{"compound": "bare Au(111) substrate", "system": "ordered monolayer of the thiol C10H5F17S (R-SH → RS* + ½ H2, R = 1H,1H,2H,2H-perfluorodecyl)", "method": "r2SCAN+rVV10 on rev-vdW-DF2 geometries", "remark": "this kind of calculation missed its lab check; without the metal adatoms that real thiolates bind; without the herringbone reconstruction", "grafting density σ with minimum energy per molecule (σ = 2.29, 2.75 or 3.43) [molecules/nm²]": 2.29}
{"compound": "free-standing HfO₂ slab (parent phase: cubic Fm-3m, orientation: (111), cation layers: 3)", "system": "symmetry-restricted, without adsorbates", "method": "LDA on r2SCAN+rVV10 geometries", "remark": "not checked against measurements", "relative energy of the parent bulk polymorph, referenced to bulk monoclinic P21/c [meV per cation]": 166.0}